DFT results

With LAK, we obtain for the (11-20) surface of CdHgTe2 in P3m1 (6.9 Å film) (remark: doubtful: it includes the strain energy of another functional's geometry) a surface energy γ of 0.2 J/m².
Experimentally, SiC (hexagonal (listed as wurtzite), P63mc) has a work function of 4.4 eV. Calculations on a (10-10) slab of hexagonal SiC in P63/mmc, #194 (7.4 Å film) with DFT (PBE) yield a work function φ of 6.0 eV.